First-principles data

ZnSnO2 in P4mm by HSE06@PBE => computed minimum direct band gap 2.528 eV
HfSeTe, two-dimensional crystal, +1.2% biaxial strain in its plane by PBE (remark: doubtful: the gap is so narrow that the bands may be crossed or inverted) => computed minimum direct band gap 0.797 eV
SrSnHf2O6 in P4/mmm by vdW-DF-C09 => computed minimum direct band gap 2.957 eV
In2SeS in Pmn21 by GW (G₀W₀@PBEsol) => computed minimum direct band gap 1.877 eV